Meep, on r²SCAN+U run on Nb2 O3 Ti1 [P4/mmm], gap: HSE06, wavelength: 430, period: 100, width: 30, height: 150 finished: wire grid polariser extinction ratio (ER) at 430 nm = 20.3 dB, WGP transmittance T at λ = 430 nm = 72 %